Simulation summary

With DFT-PBEsol, we obtain for neutral Vac_{Si} in Zr2Cr3Si (space group P63/mmc) (36-atom cell) a density of states within about 0.4 eV of the Fermi level of 0.991 states/eV per atom.